| crystal | space group | system | theory | result |
|---|---|---|---|---|
| Cr$_2$SiOSe$_4$ | C2/m | - | r2SCAN+rVV10 | mass density 4.61 g/cm³; decomposition energy (negative if stable) 83 meV/atom; cohesive energy per atom 4.35 eV/atom; density of states at the Fermi energy 0.19 per eV per atom |
| ScIn$_2$S$_4$ | Imma | - | r2SCAN meta-GGA | mass density 4.09 g/cm³; decomposition energy (negative if stable) 83 meV/atom; cohesive energy per atom 4.13 eV/atom; density of states at the Fermi energy 0.40 per eV per atom |
| Lu2In3P5 | Cmc21 | - | r2SCAN+rVV10 | mass density 6.54 g/cm³; decomposition energy (negative if stable) 260 meV/atom; cohesive energy per atom 4.16 eV/atom |
| VSe2O6 | P4cc | - | r2SCAN+U+rVV10 | mass density 4.20 g/cm³; decomposition energy (negative if stable) 7 meV/atom |
| Ti$_8$Si | Cm | - | r2SCAN meta-GGA | mass density 4.55 g/cm³; decomposition energy (negative if stable) 38 meV/atom; cohesive energy per atom 4.88 eV/atom; density of states at the Fermi energy 0.71 per eV per atom |
| In$_5$B$_6$ | C2/m | - | r2SCAN meta-GGA | mass density 5.67 g/cm³; cohesive energy per atom 4.25 eV/atom; density of states at the Fermi energy 0.251 per eV per atom |
| Pb$_2$F$_3$ | P$\bar{3}$ | - | r2SCAN+rVV10 | mass density 8.34 g/cm³; decomposition energy (negative if stable) 42 meV/atom; cohesive energy per atom 4.06 eV/atom; density of states at the Fermi energy 0.04 per eV per atom |
| Nb$_2$Te$_3$ | Cmc2$_1$ | without spin polarization | r2SCAN+rVV10 | mass density 7.49 g/cm³; cohesive energy per atom 4.73 eV/atom; density of states at the Fermi energy 0.304 per eV per atom |
| Sb$_2$SiS$_5$ | P2$_1$/c | - | r2SCAN+rVV10 | mass density 3.33 g/cm³; decomposition energy (negative if stable) 41 meV/atom; cohesive energy per atom 3.66 eV/atom |
| VB2O4 | P21/c | - | r2SCAN+U | mass density 3.62 g/cm³ |
| CoAlCrBSe$_6$ | P$\bar{1}$ | - | r2SCAN+rVV10 | mass density 5.20 g/cm³; decomposition energy (negative if stable) 146 meV/atom; cohesive energy per atom 3.98 eV/atom |
| Mg$_4$NiMn$_3$O$_8$ | C2/m | - | r2SCAN+U | mass density 4.70 g/cm³; decomposition energy (negative if stable) 23 meV/atom |
| Mg$_2$TaO$_4$ | P2 | without spin polarization | r2SCAN meta-GGA | mass density 6.19 g/cm³; cohesive energy per atom 6.15 eV/atom |
| CaScCF | P4/nmm | - | r2SCAN meta-GGA | mass density 2.57 g/cm³; decomposition energy (negative if stable) 154 meV/atom; cohesive energy per atom 5.40 eV/atom |
| MgVN$_2$ | R$\bar{3}$m | - | DFT (PBEsol) | mass density 4.76 g/cm³; decomposition energy (negative if stable) 27 meV/atom; density of states at the Fermi energy 0.57 per eV per atom |
| Ca$_3$Ru | Cmcm | - | r2SCAN meta-GGA | mass density 2.59 g/cm³; decomposition energy (negative if stable) 66 meV/atom; cohesive energy per atom 3.07 eV/atom; density of states at the Fermi energy 0.46 per eV per atom |